Simulation summary

Compound	Symmetry	System	Theory	Remark	Result
Ni2GaGe2	Pmmn	(100) surface, 4.0 Å film	DFT-PBEsol	-	vacuum work function 4.67 eV
Ti3Cu4Al	Pmm2	Zn substituting for Al, 1 in 4	DFT-r2SCAN	-	substitution energy E_sub 0.79 eV
BaCo2Ga9	P6/mmm	neutral H interstitial, 24-atom cell	HISS	-	density of states within about 0.4 eV of the Fermi energy 0.110 states/eV per atom
Ta2WMo2	Fmm2	-	DFT-r2SCAN	-	mean atomic volume 16.5 Å3/atom
MnPdP	P-62m	neutral Mn vacancy, 27-atom cell, from the pure elements	DFT-HSE06	doubtful: it includes the strain energy of another functional's geometry	energy of formation -0.01 eV
TiNb3Co8Al4	Pm-3m	-	rSCAN	doubtful: it includes the strain energy of another functional's geometry	ΔH_mix relative to TiCo2Al (Fm-3m) and NbCo2Al (Fm-3m) 5.338 meV per atom
In2SnBr2I2	C2/m	-	DFT-PBEsol	-	harmonic mean of the directional hole effective masses 0.461 m_e; Voigt–Reuss–Hill shear modulus 7.10 GPa; VRH-averaged elastic modulus E 18.81 GPa; Poisson's ratio from the Hill-averaged bulk and shear moduli 0.325; aggregate compressional wave velocity V_P 2.328 km/s
Li2PbGeCl6	R3	neutral Ge-on-Cl antisite defect (site 2 of 2), 40-atom cell	DFT-HSE06	-	computed maximum gap around the Fermi energy 1.596 eV; computed occupied-unoccupied gap 1.594 eV; net spin magnetic moment per cell 1 Bohr magnetons; maximum spin magnetic moment on a single atom 0.288 Bohr magnetons